Computed values

formula; system; method; remark; WF [eV]
CuSe; ultrathin sheet, same cell size and shape as FeSe; PBEsol; -; 5.62
TaMoTe4; ultrathin sheet, ε_biax = +2% in plane; PBEsol; -; 5.08
MoReS4; ultrathin sheet; LDA; -; 4.63
CoNiO4; ultrathin sheet; LDA; -; 8.02
TiMoS4; sheet; LDA; -; 6.32
Ge2Se3S; ultrathin sheet; PW91; doubtful; 5.80
TiSnSe4; ultrathin sheet; PBE; -; 5.63
In2Sb2SeS2Te3; ultrathin sheet, same cell size and shape as Bi2Sb2SeS2Te3; LDA; -; 5.61
ZrSnSe4; ultrathin sheet; LDA; -; 5.99
C; sheet, +3% biaxial strain in its plane; PBE; doubtful; 4.56
TaTe2; ultrathin sheet; r2SCAN; -; 5.03
BaSnSe2Te; sheet; WC; doubtful; 5.36
NbWS2Se2; ultrathin sheet, ε_biax = +0.75% in plane; LDA; -; 5.93
SnCuO2; ultrathin sheet; PBE; doubtful; 5.12
TaS2; sheet, +2% biaxial strain in its plane; MS2; -; 6.11
SnZrSe2Te2; ultrathin sheet, ε_biax = +1.2% in plane; MS2; -; 5.70
WReSe4; ultrathin sheet; PBEsol+SOC; -; 4.74
SnSeTe; sheet; optB88-vdW; doubtful; 5.49
ZrSnS2Se2; ultrathin sheet; LDA; -; 6.05
TiSSe; sheet; LDA; doubtful; 5.75
ZrSeTe; ultrathin sheet, uniaxial ΔL/L0 = +1.6% along the in-plane direction orthogonal to a shortest lattice vector; rSCAN; -; 5.01
TiS2; ultrathin sheet; PBEsol; -; 5.76
WVS4; ultrathin sheet, ε_biax = +0.8% in plane; PBEsol; -; 5.93
HfTaS2Te2; ultrathin sheet; LDA; -; 4.74